First-principles data

According to HSE06, CrBO₃ (R-3c) has a highest vibration at Γ, without the longitudinal shift, in HSE06 of 1283 cm⁻¹, a scattering efficiency of the strongest Raman line above 50 cm⁻¹ in HSE06 of 113.8 10⁻⁹ per cm and steradian, a scattering efficiency of all the Raman lines above 50 cm⁻¹, longitudinal ones aside, in HSE06 of 157.8 10⁻⁹ per cm and steradian, a share of the strongest Raman line in the spectrum's area, in HSE06 of 72 % and a frequency of the strongest Raman line in HSE06 of 1283 cm⁻¹. According to r2SCAN+U, Sr2MnTiO6 (Fm-3m) has a formation energy of -3.01 eV/atom. According to r²SCAN, TiNb₄Mo₃ (Pmmm) has a phonon-limited resistivity at 300 K along the best direction in r2SCAN, with any correction for spin-orbit coupling of 14.19 μΩ cm. According to r²SCAN, TiNbTc₂ (Fm-3m) has a bulk modulus of 234 GPa. At the r²SCAN level, rhombohedral Al₄C₃ (R-3m) shows a lattice thermal conductivity along a at 300 K by the Boltzmann equation in r2SCAN of 28.52 W/(m K), a lattice thermal conductivity along b at 300 K by the Boltzmann equation in r2SCAN of 28.52 W/(m K), a lattice thermal conductivity along c at 300 K by the Boltzmann equation in r2SCAN of 28.22 W/(m K), a free path beyond which half of the heat is carried at 300 K by the Boltzmann equation in r2SCAN of 53.9 nm, a mean lattice thermal conductivity with one isotope of each element at 300 K by the Boltzmann equation in r2SCAN of 28.47 W/(m K) and a share of the heat-carrying phonons' scattering that is by four-phonon collisions at 300 K by the Boltzmann equation in r2SCAN of 4.0 %. At the r²SCAN level, CuGeF₆ (P-1) shows a volume of 11.7 Å³/atom. According to r2SCAN+rVV10, GeAsS (P-1) has a volume of 24.2 Å³/atom. According to r²SCAN, MnCo3Ge2 (Pmma) has a bulk modulus of 170 GPa. According to r²SCAN, BaAg₂Au₄ (I4/mmm) has a density of 12.74 g/cm³, an energy above competing phases of 34 meV/atom, a cohesive energy of 3.44 eV/atom and a states at Fermi level of 0.35 per eV per atom. At the HSE06 level, Y₂GaS (Cmcm) shows a net magnetic moment of 0.00 μB/atom. At the r2SCAN+U level, LiV₄O₁₀ (Pm) shows a net magnetic moment of 0.00 μB/atom. According to r²SCAN, ThMg16Al12 (I-43m) has a density of 2.71 g/cm³, an energy above competing phases of 15 meV/atom, a cohesive energy of 2.70 eV/atom and a states at Fermi level of 0.42 per eV per atom. According to r2SCAN+rVV10, ZnIn₂SnP₄ (I-4) (temperature: 300) has a lattice thermal conductivity along c at 300 K by the Boltzmann equation in r2SCAN of 38.67 W/(m K). At the anisotropic Eliashberg theory in r2SCAN level, Ti₈C₄N (R-3m) shows a superconducting temperature by anisotropic Eliashberg theory in r2SCAN, with any correction for spin-orbit coupling of 0.0 K. At the HSE06 level, Cu2ZnIn2S5 (C2221) (temperature: 300) shows a lattice thermal conductivity along c at 300 K by the Boltzmann equation in HSE06 of 8.07 W/(m K). At the PBEsol level, YMoC₂ (Pnma) shows a bulk modulus of 213 GPa. At the r²SCAN level, LiBO₂ (I-42d) shows a bulk modulus of 172 GPa. According to HSE06, Li₂BaSnTe₄ (I-42m) has a calculated least direct gap of 1.22 eV. According to rev-vdW-DF2, Mg2Al2Se4S (P3m1) has a density of 3.64 g/cm³ and an energy above competing phases of 13 meV/atom. According to r2SCAN+rVV10, the (130) facet of BaYCuTe₃ (Cmcm) has a surface energy of 0.49 J/m2. According to r2SCAN, for the best-conducting or the mean polarisation, Mg3Au2In (Pmc21) has an energy of the lowest plasmon for the best-conducting or the mean polarisation of 11.22 eV. At the r2SCAN+rVV10 level, AgCuHgGeSe₄ (I-4) (temperature: 300) shows a share of the heat-carrying phonons' scattering that is by four-phonon collisions at 300 K by the Boltzmann equation in r2SCAN of 37.0 % and a free path beyond which half of the heat is carried at 300 K by the Boltzmann equation in r2SCAN of 3.4 nm. According to r²SCAN, Nb2BN (Cmcm) has a phonon-limited resistivity at 300 K along the best direction of 16.48 μΩ cm. According to r²SCAN, the (010) facet of HfTi₂C (Cmmm) has a work function of 3.19 eV.